According to PBEsol on r2SCAN geometries, Pt on Ni's site in amorphous Ni50Ta50 (mean over sites) (remark: not checked against measurements; a learned potential made the glass; only 2 sites gave a value; sites were chosen for an easy hop of the host's atom) has an Eb(solute–V_Ni), neighbouring pair, positive for attraction of 0.26 eV and a migration barrier into a neighboring Ni vacancy of 1.74 eV.